Simulation summary

1. a-InGaZnO$_4$ (low density, 4.75 g/cc), O atom (bonded to 1 In, 1 Ga and 1 Zn; 3.92 Å from the defect) at interstitial H (charge +1; as a hydroxyl; nearest metals Ga at 2.5 Å, Ga at 2.7 Å, In at 2.8 Å, Ga at 3.3 Å and Ga at 3.9 Å): r2SCAN meta-GGA (remark: such values missed their lab check; a learned potential made the glass; includes a lasting rearrangement of the glass) ¹⁷O quadrupolar coupling constant C_Q 6.38 MHz, electric field gradient asymmetry parameter 0.24